formula & space group & system & method & remark & result \\
\hline
the aqueous cleavage of the Si-N bond of Si(NH2)(OH)2-NHSiH3 (a cluster model of silicon nitride) by OH⁻ & - & 3 further explicit waters, etchant at 1 mol/L, associative path & r²SCAN-D4/SMD//B3LYP-D4 & this method missed its lab check & Gibbs energy of the reactant complex relative to the separated reactants (25 °C) -6.8 kJ/mol; Gibbs energy of the first transition state relative to the separated reactants (Si-O forms, 25 °C) 42.0 kJ/mol; Gibbs energy of the first intermediate relative to the separated reactants (adduct, 25 °C) 15.6 kJ/mol; Gibbs energy of the second transition state relative to the separated reactants (H transfer, 25 °C) 25.8 kJ/mol; Gibbs energy of the second intermediate relative to the separated reactants (adduct, 25 °C) 0.9 kJ/mol; Gibbs energy of the third transition state relative to the separated reactants (H transfer, 25 °C) -2.6 kJ/mol \\
amorphous InGaZnO$_{4}$ with a low mass density of 5.24 g cm⁻³ & - & In atom (bonded to 5 O; 3.88 Å from the defect) at an O vacancy holding one H (charge +1; as H on metal; the missing O was bonded to 1 In, 1 Ga and 1 Zn; nearest metals Zn at 1.9 Å, In at 2.2 Å, Zn at 2.7 Å, Ga at 2.9 Å and In at 3.2 Å) & HSE06 on r²SCAN geometries & such values missed their lab check, which had only other elements; a learned potential made the glass & quadrupole coupling C_Q of ¹¹⁵In 372 MHz \\
bare W(110) slab & - & Ta atom (in C8H24N4Ta; bonded to 4 N, and to 2 W of the surface) of reacted Ta(NMe2)5 (split into C8H24N4Ta (on W) and C2H6N (on W)), areal coverage of 0.88 per square nanometer & PBEsol ΔSCF on r²SCAN+rVV10 geometries & not checked against measurements; other products may be lower; less sure for a transition metal in a compound & core-level Ta 4f7/2 binding-energy shift (relative to Ta bonded to 5 N in gaseous Ta(NMe2)5, after adding the adsorbate-free surface's work function) -0.77 eV \\
loss of one H atom from adsorbed COH to the Co/Si-terminated CoSi$_{2}$(110) surface, leaving CO* and H* & - & - & rev-vdW-DF2 & not checked against measurements & reaction energy (each species adsorbed separately) -1.27 eV \\
TiTaN2 & I41/amd & Ru on Ta's site, an ordered alloy & PBEsol on r²SCAN geometries & not checked against measurements & solution energy (against bulk Ru and bulk Ta) 3.80 eV \\
symmetric Σ = 11 [1-10] tilt boundary on the (113) plane of b.c.c. Ta & - & - & RPBE & not checked against measurements & work of separation 3.84 J/m² \\
gas-phase dissociative ionization e⁻ + RhCp(PF3) → Rh(PF3)⁺ + Cp + 2 e⁻ & - & - & B2GP-PLYP-D3(BJ)//ωB97X-D3(BJ) & not checked against measurements; a ground state's spin is unsure & thermochemical threshold energy at 0 K 11.08 eV \\
Ga-doped tetragonal (P42/nmc) Hf$_{0.5}$Zr$_{0.5}$O$_{2}$ with Ga on 12.5% of cation sites and compensating vacancies on 3.12% of O sites & - & lattice-matched to the polar phase's (001) plane under 0% biaxial strain, own minimum-energy orientation, cation disorder from a single Hf$_{14}$Zr$_{14}$Ga$_{4}$O$_{62}$ SQS & r²SCAN+rVV10 & the tetragonal cell is distorted, and is tetragonal only on average & volume per cation site 33.26 Å³; mean in-plane stress (positive if tensile) 1.9 GPa \\
reaction Ru(EtCp)* + H* → Ru* + EtCpH* on Ru(10-15) & - & EtCpH: 1-ethylcyclopentadiene & harmonic transition-state theory on RPBE//rev-vdW-DF2 & the saddle is only one stage's, and another may be higher; DFT didn't follow the whole path & log10 of the forward rate constant in s⁻¹ (200 °C, per site at unit coverages) -4.5; log10 of the forward rate constant in s⁻¹ (300 °C, per site at unit coverages) -1.3; log10 of the forward rate constant in s⁻¹ (400 °C, per site at unit coverages) 1.0; log10 of the backward rate constant in s⁻¹ (300 °C, per site at unit coverages) 5.6 \\
(111) face of silicon capped with hydrogen atoms & - & reaction GeH4(g) + H* → GeH3* + H2(g) (exchange with a surface group; the molecule's Ge atom gives one of its own H atoms to the leaving group, and takes the surface's) at a surface Si atom, A = 1.15 nm² per surface cell & HSE06-D3(BJ)//r²SCAN+rVV10 & not checked against measurements; the saddle covers only part of the step & activation barrier (from the adsorbed state) 2.16 eV; transition-state energy (relative to the separated reactants) 1.94 eV; reverse barrier (from the adsorbed products) 2.43 eV; overall barrier (largest rise from any state to a later one, desorption included) 2.16 eV \\
B at the Σ11 STGB (boundary plane (113), tilt axis [1-10]) in fcc Cu & - & interstitial site, solute coverage 3.14 atoms/nm² & PBEsol + Landauer transport & the same calculation in r2SCAN missed its lab check on pure metals' clean boundaries; may not be converged & specific resistance added to the clean boundary's 0.204 fΩ m²; specific resistance 0.269 fΩ m²; mean electron reflection probability 23.4 %; Landauer conductance per area 0.8704 ×10¹⁵ S/m² \\
antipolar Pbca ZrO$_{2}$ (100) slab in vacuum (6 cation layers) & - & hkl in the 10.1 × 5.3 × 5.1 Å cell setting, NH-for-O substitution at 2 per 27 Å² on each face & r²SCAN+rVV10 & not checked against measurements & surface energy (mean of both faces, relative to the crystal and free NH3 and H2O at 0 K) 3.22 J/m²; energy relative to the bulk monoclinic (P21/c) phase and free NH3 and H2O at 0 K 918.3 meV per cation; energy of the crystal that it was cut from relative to the bulk monoclinic (P21/c) phase 21.0 meV per cation; energy change from the bare film (per O replaced by NH, taking up NH3 and giving off H2O, negative if favorable) 0.923 eV \\
heavily nitrogen-doped 3C-SiC (F-43m, doping concentration 1.8×10²¹ cm⁻³, 3.7% C-site substitution) & - & without spin-orbit coupling, periodic arrangement of neutral dopant atoms, undoped bulk r2SCAN cell dimensions & LAK on r²SCAN geometries & not checked against measurements & Fermi level above the conduction band edge 0.676 eV \\
Heusler LuCu2In & Fm-3m & - & LAK & not checked against measurements & ballistic conductance per area (across the (001) plane) 0.506 ×10¹⁵ S/m²; ballistic conductance per area (across the (110) plane) 0.519 ×10¹⁵ S/m²; ballistic conductance per area (across the (111) plane) 0.554 ×10¹⁵ S/m²; ballistic conductance per area (mean over all planes) 0.528 ×10¹⁵ S/m² \\
gas-phase dissociative ionization e⁻ + AsCl2(NHMe) → AsCl2⁺ + NHMe + 2 e⁻ & - & - & r²SCAN-D4//ωB97X-D3(BJ) & not checked against measurements & thermochemical threshold energy at 0 K 11.23 eV \\
pristine α-Al$_{2}$O$_{3}$(0001) & - & C atom (bonded to 3 H and C) of intact adsorbed EtOH, areal coverage of 0.73 per square nanometer & r²SCAN ΔSCF on r²SCAN+rVV10 geometries & not checked against measurements & core-level C 1s binding-energy shift (relative to C bonded to 3 H and C in gaseous EtOH) -0.21 eV; initial-state part of the C 1s shift (relative to C bonded to 3 H and C in gaseous EtOH) 0.73 eV; final-state (screening) part of the C 1s shift (relative to C bonded to 3 H and C in gaseous EtOH) -0.94 eV \\
HfZrO$_{4}$ & P2$_{1}$ & point defect As$_\text{i}$, ordered alloy & HSE06 hybrid DFT & a lower state may be missing; this method missed its lab check & highest stable charge 5 e \\
formation of SiH(CH$_{3}$)$_{2}$(N(CH$_{3}$)$_{2}$) and AlH$_{2}$(CH$_{3}$) by gas-phase ligand metathesis of Si(CH$_{3}$)$_{3}$(N(CH$_{3}$)$_{2}$) with AlH$_{3}$ & - & - & ωB97X-D3(BJ) & - & Si-C distance (reacting bond in the first reactant) 1.87 Å; Si-C Mayer bond order (reacting bond in the first reactant) 1.13; Hirshfeld charge on the Si in the first reactant 0.41 e; Al-H distance (reacting bond in the second reactant) 1.59 Å; Al-H Mayer bond order (reacting bond in the second reactant) 0.95; Hirshfeld charge on the Al in the second reactant 0.49 e \\
wurtzite GaN containing 4.17 at.% boron relative to total cations & - & film orientation (0001), 0% biaxial strain, single quasi-random Ga$_{46}$B$_{2}$N$_{48}$ supercell, mono-domain & r2SCAN meta-GGA & not checked against measurements & elastic constant C11 371 GPa; elastic constant C12 134 GPa; elastic constant C13 97 GPa; elastic constant C33 409 GPa; elastic constant C44 101 GPa \\
Br-atom loss on electron ionization of gaseous GeClBr (products: GeCl⁺ + Br + 2 e⁻) & - & - & PBE0-D3(BJ)//ωB97X-D3(BJ) & not checked against measurements & thermochemical threshold energy at 0 K 10.92 eV \\
Al & Fm-3m & cleavage along a (111) plane doped with Rh at Al sites, 3.63 Rh atoms/nm² (1 per 4 primitive surface cells), charge-neutral supercell, cleaved between atomic layers 2.30 Å apart & r2SCAN meta-GGA & - & traction (at a rigid opening of 0.25 Å) 12.7 GPa; traction (at a rigid opening of 0.45 Å) 15.6 GPa; traction (at a rigid opening of 0.49 Å) 15.6 GPa; traction (at a rigid opening of 0.65 Å) 14.8 GPa; traction (at a rigid opening of 0.9 Å) 11.6 GPa; traction (at a rigid opening of 1.4 Å) 6.43 GPa \\
fcc Ni & - & point defect Li$_\text{Ni}$ & RPBE & this method missed its lab check & isotropic principal value of the elastic dipole (positive if it expands the crystal) 0.1 eV \\
Ta(CH3)I4 adsorbed on Al-terminated Al3Ta(110) & - & - & rev-vdW-DF2 & - & net Bader charge on the adsorbate -1.75 e; work function change on adsorption (one adsorbate per 1.4 nm²) 0.53 eV; highest harmonic wavenumber of the adsorbate 2996 cm-1 \\
amorphous In-Ga-Zn oxide (In:Ga:Zn = 1:1:2) & - & In atom (neighbours O at 2.04, 2.10, 2.11 and 2.19 Å; H at 1.85 Å; nearest metal Zn at 2.91 Å; 1.85 Å from the defect) at interstitial H (charge 0; as H on metal; nearest metals Zn at 1.7 Å, In at 1.8 Å, Zn at 2.7 Å, Ga at 3.3 Å and In at 3.4 Å) & LAK on r²SCAN geometries & a learned potential made the glass; the structure isn't a minimum in HSE06; the isotropic part lacks core polarization; this form is never the stable one in HSE06 & isotropic ¹¹⁵In hyperfine coupling -138 MHz; principal ¹¹⁵In hyperfine value (smallest in size) -111 MHz; principal ¹¹⁵In hyperfine value (middle in size) -148 MHz; principal ¹¹⁵In hyperfine value (largest in size) -157 MHz \\